DFT results

* (110)-oriented tetragonal CdGa2GeN4 surface (#121): r2SCAN γ_surf 1.8 J/m²